LiAgIn₂Te₄ (lithium silver indium telluride) [I4̄, #82] by HSE06@PBE → computed minimum direct energy gap 1.588 eV